Simulation summary

With one-shot HSE06 on r2SCAN+rVV10 orbitals and geometries, we obtain for an m-Hf0.5Zr0.5O2 (010) slab in vacuum (P21/c, 6 cation layers) (Hf and Zr in alternate planes, with 1 NH3 taken up on each face per 27 Å² cell) (remark: not checked against measurements; sensitive to the arrangement of H) a change in ionisation energy from the bare film (from the bulk band edge, mean of both faces) of -1.51 eV.

Calculations on a slab model of the tetragonal HfO2 (101) surface (P42/nmc, free-standing, 5 cation layers) (indexed on a 3.6 × 3.6 × 5.2 Å cell, with 2 H2O taken up on each face per 45 Å² cell) with one-shot HSE06 on r2SCAN+rVV10 orbitals and geometries (remark: not checked against measurements; it may have no barrier to the lower form; sensitive to the arrangement of H; only metastable) yield a change in ionisation energy from the bare film (from the bulk band edge, mean of both faces) of -0.30 eV.